Calculated properties

Within PBEsol, an ultrathin sheet of Mo₃SeS₅ (remark: doubtful: it includes the strain energy of another functional's geometry) is found to have an energy of mixing from MoSe2 and MoS2 as such sheets of -0.674 meV/atom.